Simulation summary

compound; functional; ω_max(Γ) with LO-TO splitting [1/cm]
layered LiCoO₂; PBE0; 740